First-principles data

crystal; symmetry; functional; theoretical energy gap [eV]
CsSiB3O7; Pna2_1, no. 33; HSE; 7.32
Cs2Ac2USe6; C2/m, no. 12; HSE; 2.53
Zn2Cr3O8; P-1, no. 2; HSE; 1.93
Na3LaNp2Te6; C2/m, no. 12; r2SCAN+rVV10; 0.78
La2Pt4ZnSn3; P-4m2, no. 115; r²SCAN; 0.00
Rb2Pb3Br8; C2/m, no. 12; r2SCAN+rVV10; 3.39
K3Pa2NpN6; C2/m, no. 12; r²SCAN; 1.04
Y4Ti3SnO14; R-3m, no. 166; GW (G0W0@r2SCAN); 5.11
CaZn2(AsO4)2; P-1, no. 2; HSE; 4.94
Y5BiSb4; R-3m, no. 166; r2SCAN+rVV10; 0.00
Na2Mn2Si2O7; P21/c; HSE; 3.90
Tl2GaTiCl6; P-1, no. 2; HSE; 2.45